F located at the Σ5 (001) twist grain boundary of fcc Rh, A = 0.72 nm² per solute / PBEsol (remark: the same calculation in r2SCAN missed its lab check) / segregation energy at the most stable site, relative to a substitutional site in bulk Rh (negative = favorable segregation) -1.35 eV